Simulation summary

Formula; Space group; System; Functional; Nearest-neighbour Ag–Se distance, charge state 0 [Å]; Magnitude of the Ag displacement from its lattice site for defect charge 0 [Å]; Nearest-neighbour Ag–Se distance, charge state -1 [Å]; Magnitude of the Ag displacement from its lattice site for defect charge -1 [Å]
MgZn₃Se₄ (magnesium zinc selenide); P4̄3m; Ag_Zn, ordered phase of the alloy; r²SCAN; 2.57; 0.01; 2.62; 0.00